Simulation summary

r²SCAN predicts that GeTe3 (space group Pmm2) has a heat of formation of 0.1 eV/atom.
r²SCAN predicts that CaBeO2 (space group I-42d) has a heat of formation of -2.9 eV/atom.